Formula & Symmetry & Case & Theory & Remark & Result \\
\hline
LaPtIn5 & P4/mmm & - & r²SCAN & - & nearest neighbours (Pt–In) 2.81 Å; nearest neighbours (In–In) 2.99 Å; nearest neighbours (La–In) 3.32 Å \\
Rh4In3Al & #123 & - & r²SCAN & - & unscreened plasma energy of free electrons 4.95 eV; least unscreened plasma energy over polarisations 4.66 eV; lowest plasmon 15.16 eV; plasmonic quality −ε1/ε2 at 633 nm 0.03; sunlight absorbed by an opaque piece 44 %; daylight through a 10 nm film 31 % \\
UCmO4 & #166 & - & r²SCAN+U & - & hole mass (in the ab plane) 3.0 m_e; hole mass (along c) 11 m_e \\
Ti2Ga3Al & #65 & - & r²SCAN & - & elastic constant (C11) 224 GPa; elastic constant (C12) 65.4 GPa; elastic constant (C13) 79.4 GPa; elastic constant (C22) 215 GPa; elastic constant (C23) 62.7 GPa; elastic constant (C33) 204 GPa \\
NdMn2Si2 & #139 & - & r²SCAN & 4f moments left out & log moment slope with log volume 0.79; hydrostatic bulk modulus 91.1 GPa \\
FeCoSi & #194 & - & r²SCAN & - & nearest neighbours (Co–Si) 2.28 Å; nearest neighbours (Fe–Fe) 2.47 Å \\
K2BaGeSe4 & #121 & - & HSE & - & theoretical band gap 2.69 eV \\
Tl3Ho3PaS8 & #166 & - & r²SCAN+rVV10 shifted to the HSE06 gap & 4f levels left out & theoretical onset above band gap 0.21 eV; onset of direct absorption at 10 per μm 4.53 eV; direct absorption at 589 nm 1.2 per μm; efficiency of an ideal solar cell 0.5 μm thick by direct absorption 16.7 % \\
Tl4TiS4 & #14 & - & r²SCAN + spin-orbit coupling & - & r2SCAN gap with the coupling 2.34 eV \\
Zn4(P2S6)3 & #12 & - & r²SCAN+rVV10 & - & hole density of states mass 2.9 m_e; effective density of valence states at 300 K 1.2e+20 per cm³; distance to the next valence band 0.09 eV \\
Ti2AsN & #160 & - & r²SCAN & - & field gradient Vzz (As) -7.35 ×10²¹ V/m²; field gradient's asymmetry (As) 0.00; quadrupole coupling size (As) 55.2 MHz; highest NQR line (As) 27.6 MHz; field gradient Vzz (N) -0.52 ×10²¹ V/m²; field gradient's asymmetry (N) 0.00 \\
CaAgTi(PO4)3 & #161 & - & HSE & - & sizes of the largest moments within atomic spheres (Ag) 0.89 μB; sizes of the largest moments within atomic spheres (O) 0.12 μB \\
Cs2LaYSe4 & #164 & - & r²SCAN+rVV10 & - & hole mass (in the ab plane) 0.85 m_e; hole mass (along c) 10 m_e \\
K2LaAcS4 & #10 & - & r²SCAN+rVV10 & - & electron mass (at 5° from [10−1]) 0.63 m_e; electron mass (along b) 0.73 m_e; electron mass (at 4° from [101]) 0.77 m_e \\
Ag7Zn2Al2 & #44 & - & r²SCAN & - & interband ε2 (0.5 eV) 79; interband ε2 (0.75 eV) 39; interband ε2 (1 eV) 35; interband ε2 (1.25 eV) 31; interband ε2 (1.5 eV) 21; interband ε2 (2 eV) 12 \\
K4Ru(NO2)6 & R-3 & - & r²SCAN shifted to the HSE06 gap & - & refractive index at long wavelengths 1.74; electronic permittivity 3.01; refractive index at 589 nm 1.80; birefringence at long wavelengths 0.012; birefringence at 589 nm 0.012; Abbe number 16 \\
IrAu8 & #139 & - & r²SCAN & - & colour CIELAB (L*) 83; colour CIELAB (a*) 2; colour CIELAB (b*) 6; colour CIELAB (C*) 6 \\
HfCu4Zn8 & #139 & - & r²SCAN & - & interband ε2 (0.5 eV) 170; interband ε2 (0.75 eV) 76; interband ε2 (1 eV) 41; interband ε2 (1.25 eV) 33; interband ε2 (1.5 eV) 25; interband ε2 (2 eV) 14 \\
Ca2Y & #63 & - & r²SCAN & - & resistivity times mean free path along worst axis 56.5 ×10⁻¹⁶ Ω m² \\
C5H4N2O5Sr & #14 & - & r²SCAN+rVV10 & - & mean electron effective mass 4.60 electron masses \\
La3NSe2 & C2/c & - & r²SCAN+rVV10 & - & interband ε2 (0.5 eV) 14; interband ε2 (0.75 eV) 8.1; interband ε2 (1 eV) 8.0; interband ε2 (1.25 eV) 4.3; interband ε2 (1.5 eV) 3.0; interband ε2 (2 eV) 1.7 \\
HBO2 & P21/c & - & r²SCAN+rVV10 & - & theoretical least direct gap 7.20 eV \\
SrCeMoN4 & #11 & - & r²SCAN & - & nearest neighbours (Mo–N) 1.80 Å; nearest neighbours (Ce–N) 2.32 Å; nearest neighbours (Sr–N) 2.55 Å \\
In2HfS3 & P21/m & - & r²SCAN+rVV10 & - & mean Bader basin volume (In) 26.8 Å³; mean Bader basin volume (Hf) 12.2 Å³; mean Bader basin volume (S) 26.5 Å³ \\
AlTiTaO6 & #163 & - & r²SCAN shifted to the HSE06 gap & - & refractive index at 589 nm (across c) 2.29; refractive index at 589 nm (along c) 2.31 \\
Ca2Ni3Sn & #166 & - & r²SCAN & - & field gradient Vzz (Ca) 0.48 ×10²¹ V/m²; field gradient's asymmetry (Ca) 0.00; quadrupole coupling size (Ca) 0.477 MHz; highest NQR line (Ca) 0.102 MHz; field gradient Vzz (Ni) 1.45 ×10²¹ V/m²; field gradient's asymmetry (Ni) 0.98 \\
Hf3Ga & #221 & - & r²SCAN & - & mean Bader basin volume (Hf) 18.8 Å³; mean Bader basin volume (Ga) 22.7 Å³ \\
Y2SnTe & #141 & 119Sn Mössbauer spectrum & r²SCAN+rVV10 & - & isomer shift against CaSnO3 or SnO2 (Sn) 1.87 mm/s; quadrupole splitting (Sn) 0.21 mm/s; field gradient Vzz (Sn) -2.58 ×10²¹ V/m²; field gradient's asymmetry (Sn) 0.00 \\
C14H16O3S & #2 & - & r²SCAN+rVV10 & - & volume 9.4 Å³ per atom \\
Sr2YZn4Si4 & #71 & - & r²SCAN & - & mean Bader basin volume (Sr) 18.2 Å³; mean Bader basin volume (Y) 17.4 Å³; mean Bader basin volume (Zn) 18.1 Å³; mean Bader basin volume (Si) 24.0 Å³ \\
La5AsSe4 & I4/mmm & - & r²SCAN+rVV10 & - & unscreened plasma energy of free electrons 4.66 eV; least unscreened plasma energy over polarisations 4.27 eV; lowest plasmon 11.29 eV; sunlight absorbed by an opaque piece 51 %; daylight through a 10 nm film 69 %; width of hyperbolic range 0.00 eV \\
La3Ir7Pd2 & #166 & - & r²SCAN & - & states at Fermi level with spin-orbit coupling 0.82 per eV per atom \\